Simulation summary

The reaction PH3(g) → PH2* + H* (dissociative adsorption) at the two atoms of one dimer (bare Si and bare Si) on clean Si(001)-2×1 (4-dimer supercell) (1.18 nm² simulation cell) was studied in HSE06-D3(BJ)//r2SCAN+rVV10 (remark: not checked against measurements), where its E$_{ads}$ before reaction (negative = bound) equals -1.42 eV and its product energy referenced to the separated reactants equals -2.43 eV.

Within RPBE//r2SCAN+rVV10, the reaction O-Hf(NEtMe)3* + H → O-Hf(NEtMe)2(NMeCHMe)* + H2 (hydrogen abstraction by a radical; following O-H* + Hf(NEtMe)4 → O-Hf(NEtMe)3* + HNEtMe; the grafted Hf is bonded to one O and one OH of the surface) on hydroxylated (101) surface of α-cristobalite SiO$_2$, 4.9 OH nm⁻², all single silanols (1.63 nm² simulation cell) (remark: not checked against measurements) is found to have an E$_{ads}$ before reaction (negative = bound) of 0.00 eV, an energy of reaction between isolated reactants and isolated products of -0.75 eV, a reaction energy from separated reactants to separated products, best site found of -0.86 eV, an energy of reaction from isolated reactants to adsorbed products, before any product desorbs of -0.73 eV and a ΔE$_{des}$ of the gaseous product of -0.02 eV.